Within r²SCAN+rVV10, P substituting for Sc at the coincidence interface of Al3Sc(111) with two sheets of graphene (most stable site, one solute atom per 0.87 nm², matched at 3:16 surface cells, rotated by 30°, graphene strained by 1.8% and 1.8%) (remark: an idealized interface, with no sites tried inside the graphene) is found to have a distance between the phosphorus solute and its closest aluminum neighbor of 2.30 Å, a distance between the phosphorus solute and its closest scandium neighbor of 2.98 Å, a distance between the phosphorus solute and its closest carbon neighbor of 3.16 Å and a Voronoi volume of the P solute of 19.0 Å³.